DFT results

Crystal, Symmetry, Functional, Wavelength of the dip in R(λ) [nm], Reflectivity at the bottom of the spectral dip [%]
TiTaRhAu, P4mm, r²SCAN, 620, 51